First-principles data

Within DFT (PBEsol), cubic YMg in Pm-3m, no. 221 (on the lattice of MgLa) (remark: doubtful) is found to have an isotropic Poisson ratio (VRH) of 0.231.